When Ti2LaKSe6 (space group P4/mmm) is calculated with DFT (PBEsol), the calculated energy gap is 0.00 eV.

We ran PET-MAD-S 1.6 (machine-learned potential) on InScN2 (space group C2/c) and found that its VRH shear modulus G is 118.4 GPa, its Young's modulus E in the Hill approximation is 294.9 GPa, its highest Γ-point phonon frequency of the simulation cell is 611.7 cm-1 and its energy relative to the C2/m ordering is -0.556 meV/atom.